formula; theory; remark; excess energy of W on a substitutional site over the most favorable W configuration there [eV]; energy of the W–vacancy complex on Rh sites above the most stable W configuration there [eV]
W diffusion along the Σ3 (111)[1-10] symmetric tilt grain boundary in fcc Rh; RPBE; the same calculation in r2SCAN missed its lab check; 0.00; 1.38